Simulation summary

Task: estimate the PBEsol result for interstitial palladium in alpha-Al2O3 in R-3c (at the global minimum of its migration energy profile) (remark: not checked against measurements).
Answer: lowest principal value of the elastic dipole (positive if it expands the crystal) (charge 0) 23.2 eV, middle principal value of the elastic dipole (positive if it expands the crystal) (charge 0) 27.4 eV and highest principal value of the elastic dipole (positive if it expands the crystal) (charge 0) 32.3 eV

Q: What does RPA@PBEsol on r²SCAN+rVV10 geometries give for a parallel bilayer of SnSe2 on HfSe2 midway between AbC AbC and AbC BcA stacking (stacking listed bottom to top, anions in uppercase, layers strained to a common in-plane lattice constant) (remark: not checked against measurements; sensitive to the layer spacing, which this method didn't relax)?
A: The energy relative to AbC AbC stacking is 25.08 meV per unit cell.